Within harmonic transition-state theory on optB88-vdW//rev-vdW-DF2, the reaction (CH3)2NNH2* → N(CH3)2* + NH2* on Mo(110) precovered with 1.1 PhMe per nm² (1.75 nm² cell) (remark: the same calculation in rev-vdW-DF2 missed its lab check on clean surfaces' barriers; may be too fast, as any rise to the separated fragments isn't counted) is found to have a log10(kf/s⁻¹) at 200 °C of 11.3, a log10(kf/s⁻¹) at 300 °C of 11.7 and a log10(kf/s⁻¹) at 400 °C of 12.0.